DFT results

Calculations on the etch step (*O)SiF3 + HF(g) + H2O(g) → *OH + H2O(g) + SiF4(g) (HF breaking the last Si-O back bond, with H2O as the proton's relay; once the site has reacted with 2 HF) on amorphous SiO2 with 4.1 OH per nm² (at a site where one Si atom starts bonded to F at 1.56, F at 1.57, F at 1.57, O at 1.60 Å, 1.45 nm² cell) with ωB97M-V//r²SCAN+rVV10 (remark: not checked against measurements; one patch of a glass that a learned potential made; one site of one small amorphous model; the surface is metastable, as it has a lower form) yield a co-adsorption energy of both molecules before reaction (negative if bound) of -1.11 eV, a reaction energy (from the separated reactants to the separated products) of -0.17 eV, a reaction energy (from the separated reactants to the adsorbed products, before desorption) of -0.81 eV and a desorption energy of both gaseous products of 0.64 eV. With HSE06-D3(BJ)//r²SCAN+rVV10 with a ωB97M-V cluster correction, we obtain for the etch step (*Si)2(*SiH)SnF + HF(g) + H2O(g) → (*Si)2SnF2 + *SiH2 + H2O(g) (HF breaking the Sn-Si dimer bond, with H2O as the proton's relay; Sn in place of the reacting Si atom) on Si(100)-2×1 with the dangling bond of every dimer atom saturated by one H (1.18 nm² surface cell) (remark: not checked against measurements) a co-adsorption energy of both molecules before reaction (negative if bound) of -0.98 eV, a reaction energy (from the separated reactants to the separated products) of -0.52 eV, a reaction energy (from the separated reactants to the adsorbed products, before desorption) of -0.91 eV and a desorption energy of the gaseous product of 0.39 eV. With rev-vdW-DF2//r²SCAN+rVV10, we obtain for the etch step (*Ge)2Si(OH)2 + H2O(g) + H2O(g) → (*Ge)Si(OH)3 + *GeH + H2O(g) (H2O breaking the Si-Ge back bond, with a second H2O as the proton's relay; once the site has reacted with 1 H2O) on Si0.5Ge0.5(100)(2×1) with two H per dimer (one on each atom) (central Si with r(Si–O) = 1.64, 1.65 Å and r(Si–Ge) = 2.38, 2.39 Å before reaction, scissile bond 2.38 Å, A_cell = 1.22 nm²) (remark: not checked against measurements; one random arrangement of the alloy) a co-adsorption energy of both molecules before reaction (negative if bound) of -1.04 eV, a reaction energy (from the separated reactants to the separated products) of -0.64 eV, a reaction energy (from the separated reactants to the adsorbed products, before desorption) of -0.88 eV and a desorption energy of the gaseous product of 0.25 eV. Calculations on the etch step (*N)2(*NH)SiH + HF(g) + H2O(g) → (*N)2(*NH)SiF + H2(g) + H2O(g) (HF replacing H, with H2O as the proton's relay) on β-Si3N4(0001) with 6.0 Si-H and 6.0 NH per nm² (1.50 nm² surface cell) with r²SCAN+rVV10 (remark: not checked against measurements) yield a co-adsorption energy of both molecules before reaction (negative if bound) of -1.03 eV, a reaction energy (from the separated reactants to the separated products) of -1.64 eV, a reaction energy (from the separated reactants to the adsorbed products, before desorption) of -2.02 eV and a desorption energy of both gaseous products of 0.38 eV. Calculations on the etch step *Zr + *OH + HF(g) + HF(g) → *Zr-F + HF(g) + H2O(g) (HF turning OH into H2O, with a second HF as the proton's relay) on hydroxylated m-ZrO2 (-111) surface, bridging OH density 4.5 nm⁻² (1.33 nm² surface cell) with ωB97M-V//r²SCAN+rVV10 (remark: not checked against measurements) yield a co-adsorption energy of both molecules before reaction (negative if bound) of -1.81 eV, a reaction energy (from the separated reactants to the separated products) of -0.47 eV, a reaction energy (from the separated reactants to the adsorbed products, before desorption) of -2.38 eV and a desorption energy of both gaseous products of 1.91 eV. With rev-vdW-DF2//r²SCAN+rVV10, we obtain for the etch step *Ga + *OH + HF(g) + H2O(g) → *Ga-F + H2O(g) + H2O(g) (HF turning OH into H2O, with H2O as the proton's relay, with its F going to Ga) on amorphous InGaZnO4 surface with 6.9 OH nm⁻² (1.16 nm² surface cell) (remark: not checked against measurements; one patch of a glass that a learned potential made; the surface is metastable, as it has a lower form) a co-adsorption energy of both molecules before reaction (negative if bound) of -1.65 eV, a reaction energy (from the separated reactants to the separated products) of -0.36 eV, a reaction energy (from the separated reactants to the separated products, at the best site found) of -0.35 eV, a reaction energy (from the separated reactants to the adsorbed products, before desorption) of -1.59 eV and a desorption energy of both gaseous products of 1.23 eV. With rev-vdW-DF2//r²SCAN+rVV10, we obtain for the etch step (*Ge)GeF3 + HF(g) + H2O(g) → *GeH + GeF4(g) + H2O(g) (HF breaking the last Ge-Ge back bond, with H2O as the proton's relay; once the site has reacted with 2 HF) on Ge(100)-2×1 with the dangling bond of every dimer atom saturated by one H (1.28 nm² surface cell) (remark: not checked against measurements) a co-adsorption energy of both molecules before reaction (negative if bound) of -0.99 eV. With ωB97M-V//r²SCAN+rVV10, we obtain for the etch step *GaCl2 + *N + HF(g) + H2O(g) → *GaCl2-F + *N-H + H2O(g) (HF splitting its H-F bond over GaCl2 and N, with H2O as the proton's relay) on GaN(0001), with three Cl for every four top Ga atoms (1.05 nm² surface cell) (remark: not checked against measurements; other bonds change too; the polar slab has an unscreened field) a co-adsorption energy of both molecules before reaction (negative if bound) of -1.56 eV.